MgCd2ZnTe4 (P3m1, No. 156) by SevenNet-l3i5 (machine-learned potential) → ΔEf -0.6 eV per atom